Computed values

Formula & Method & Remark & First-neighbor distance to Pd at the foot of the step [angstrom] & Bader atomic charge at the step foot [e] & Hirshfeld spin moment, absolute value, at the step's foot [μ_B] \\
\hline
single Sb adatom at a triangular-microfacet step edge (B step) on the (111) face of Pd & DFT-PBEsol & the program warned about an electronic state & 2.58 & 0.61 & 0.00 \\